Y3ZnGe3 (C2/m) by r2SCAN meta-GGA → net magnetization 0.029 T, spin polarization at EF -2 %
Rb3Gd(BO3)2 (P-3m1) by r2SCAN meta-GGA → net magnetization 0.42 T
TlCuRhCl6 (C2) by r2SCAN+rVV10 → net magnetization 0.051 T
VP2O7 (P21/c) by r2SCAN+U → net magnetization 0.093 T
MnV(P2O7)2 (P1) by r2SCAN+U → net magnetization 0.18 T
Zr5Al3 (I4/mcm) by r2SCAN meta-GGA → net magnetization 0.18 T, spin polarization at EF -31 %
Ba4YNp3O12 (C2/m) by r2SCAN meta-GGA → net magnetization 0.069 T
Sc6Fe2Sn (Immm) by r2SCAN meta-GGA → net magnetization 0.091 T, spin polarization at EF -6 %
Al2PuAmO6 (Cm) by r2SCAN meta-GGA → net magnetization 1.21 T, spin polarization at EF 100 %
Zr3Cr2Mn7 (R-3m) by r2SCAN meta-GGA → net magnetization 0.40 T, spin polarization at EF 7 %
CsIn2NpCl6 (R3) by r2SCAN+U → net magnetization 0.13 T
Li5CrCl8 (Cmmm) by r2SCAN+U → net magnetization 0.13 T
Tl2HgPuCl6 (R3) by r2SCAN+rVV10 → net magnetization 0.13 T
Mn4Ni8Ga3Ge (R-3m) by r2SCAN meta-GGA → net magnetization 1.12 T, spin polarization at EF -43 %
NaAm5Se8 (I-4) by r2SCAN+rVV10 → net magnetization 1.03 T, spin polarization at EF 100 %
Ca2AmNbO6 (Pc) by r2SCAN meta-GGA → net magnetization 0.52 T